Calculations on the Pd(110)/w-Al0.67Sc0.33N(0001)/Pd(110) capacitor in short circuit (8 cation planes thick, ordered alloy with zigzag chains of the rarer cation, fcc Pd strained to fit the film, abrupt single-domain model) with r²SCAN+rVV10 (remark: not checked against measurements; the electrode is strained by up to 5.6%; an electrode reconstructed) yield a zero-field out-of-plane polarisation of the structure at the film centre, referenced to the layered hexagonal structure of 100.2 μC cm⁻², a mid-film electric displacement of 97.9 μC cm⁻² and an out-of-plane strain at the film center relative to bulk with the same in-plane lattice parameters of -0.5 %.
Calculations on a shorted capacitor of wurtzite Al0.67Sc0.33N (0001) between Mo(110) electrodes (8 cation planes thick, ordered alloy with zigzag chains of the rarer cation, bcc Mo strained to fit the film, abrupt single-domain model, with Hf in place of all the outermost cations at its top interface, polarized toward the top interface) with r²SCAN+rVV10 (remark: not checked against measurements) yield a zero-field out-of-plane polarisation of the structure at the film centre, referenced to the layered hexagonal structure of 105.7 μC cm⁻², a mid-film electric displacement of 106.1 μC cm⁻², an out-of-plane strain at the film center relative to bulk with the same in-plane lattice parameters of 0.1 % and an average out-of-plane polar cation–anion displacement in the bulk of 0.50 Å.
Calculations on a polar o-phase (Pca21) Hf0.5Zr0.5O2 (111) layer between two grounded Pt (111) contacts (6 cation planes thick, ordered alloy, fcc Pt strained to fit the film, abrupt single-domain model, polarization counted from cubic fluorite, with 1/2 O removed and 1/2 N added for each outermost cation at its top interface, polarized away from the top interface) with r²SCAN+rVV10 (remark: not checked against measurements) yield a zero-field out-of-plane polarisation of the structure at the film centre, referenced to the cubic fluorite phase of 33.9 μC cm⁻², a mid-film electric displacement of 34.7 μC cm⁻², an out-of-plane strain at the film center relative to bulk with the same in-plane lattice parameters of 0.0 % and an average out-of-plane polar cation–anion displacement in the bulk of 0.17 Å.
With r²SCAN+rVV10, we obtain for a shorted capacitor of polar (Pca21) Hf0.5Zr0.5O2 (111) between Ru(0001) electrodes (6 cation planes thick, ordered alloy, hcp Ru strained to fit the film, abrupt single-domain model, polarization counted from cubic fluorite, with Hf in place of all the outermost cations at its top interface, polarized toward the top interface) (remark: not checked against measurements) a zero-field out-of-plane polarisation of the structure at the film centre, referenced to the cubic fluorite phase of 33.7 μC cm⁻², a mid-film electric displacement of 34.0 μC cm⁻², an out-of-plane strain at the film center relative to bulk with the same in-plane lattice parameters of 0.1 % and an average out-of-plane polar cation–anion displacement in the bulk of 0.17 Å.